DFT results

Calculations on SrZn(CO₃)₂ (space group #122) with HSE06 yield a calculated bandgap of 6.18 eV.
Calculations on TbPd₄Au₃ (space group #139) with r2SCAN yield a volume per atom of 17.0 Å³ per atom.
With derived from r2SCAN and from AFQMC on cohesion (with the RPA's size correction), we obtain for β-trilithium nitride (space group #194) an E_coh/V (AFQMC) of 0.344 eV/Å³.
With PBE, we obtain for scheelite-type lithium gadolinium tetrafluoride a heat of formation of -3.71 eV atom⁻¹.